First-principles data

Calculations on Ti diffusing along the Σ11 (113)[1-10] STGB of fcc Rh with PBEsol (remark: the same calculation in r2SCAN missed its lab check) yield an energy of the substitutional Ti above the most stable state of Ti there of 0.00 eV and an energy of the pair of substitutional Ti and a vacancy on Rh sites above the most stable state of Ti there of 1.59 eV.